Computed values

Calculations on a complex of a magnesium atom occupying a zirconium lattice site and a tantalum atom occupying a zirconium lattice site in monoclinic ZrO₂ (space group P2₁/c) (charge -2, spin 1/2, about C1 symmetry, nucleus: Zr with 7 O at 2.06 to 2.28 Å, 3.45 Å from the atom with the most spin) with DD-PBE0 on HSE06 geometries (remark: hardly checked against measurements for such a metal; the isotropic part is numerically unsure by about 3 MHz; the isotropic part lacks core polarization) yield an a_iso(⁹¹Zr) of -11.9 MHz.
Calculations on a complex of a tungsten atom occupying a hafnium lattice site and an oxygen interstitial in HfZrO₄ (space group Pc) (polar orthorhombic phase, Hf and Zr in alternate (001) planes, charge +1, spin 1/2, about C1 symmetry, nucleus: Zr with 8 O at 2.13 to 2.46 Å, 4.4 Å from the atom with the most spin) with PBEsol on HSE06 geometries (remark: hardly checked against measurements for such a metal; this charge is never the stable one; the isotropic part is numerically unsure by about 3 MHz; the isotropic part lacks core polarization) yield an a_iso(⁹¹Zr) of 2.88 MHz.